Calculated properties

3C-silicon carbide (F4̄3m)
functional: revTPSS
remark: doubtful: it includes the strain energy of another functional's geometry
energy per atom referenced to the R3m structure: 0.82 meV atom⁻¹